BiNbO4 (space group Pbcn) | r²SCAN | magnetization M: 0.0 μB/atom
Li15TlTa16O48 (space group P-1) | r2SCANh | magnetization M: 0.0 μB/atom
K2U2O7 (space group P21/c) | HSE06 | magnetization M: 0.0 μB/atom
C3O6N8 (space group P21212) | r2SCAN+rVV10 | magnetization M: 0.0 μB/atom
Eu5Al9 (space group R-3m) | r²SCAN (remark: the magnetic order is undecided) | magnetization M: 0.0 μB/atom
CaIrIn2 (space group Cmcm) | r²SCAN | magnetization M: 0.0 μB/atom
ZrMnNi (space group Amm2) | r²SCAN | magnetization M: 0.9 μB/atom
BaZnO2 (space group P3_121) | r²SCAN | magnetization M: 0.0 μB/atom